* (10-10) PtCu4Ga surface (space group No. 164), 10.8 Å slab: SG4 calculated electronic band gap 0.0 eV
* In3Ga2As4Sb (space group R3m), (11-20) surface, 8.5 Å film: MS0 electron affinity 3.9 eV
* WRuB4 (space group No. 187), vanadium atom occupying a W lattice site, 1 out of 4: r2SCAN substitutional energy 0.0 eV
* Ti3Ag4 (space group No. 139): HSE06 average DOS within approximately ±0.4 eV of the Fermi level 0.357 states/eV per atom, spin polarisation near the Fermi level 0.26 %, maximum spin magnetic moment on a single atom 0.814 Bohr magnetons
* TiTa2Ru4Al, (110) film, about 9 Å thick, with Ag for the outermost Al: r2SCAN average DOS within approximately ±0.2 eV of the Fermi level 0.603 states/eV per atom
* TaTi2SnS8 (space group No. 10): rev-vdW-DF2 average DOS within approximately ±0.4 eV of the Fermi level 0.353 states/eV per atom
* (10-10) In3Sb2 surface (space group No. 164), 4.2 Å slab: HSE06 vacuum work function 4.1 eV
* YRh3B2 (space group P6/mmm), S substituting for B, 1 in 12: HSE06 average DOS within approximately ±0.4 eV of the Fermi level 0.264 states/eV per atom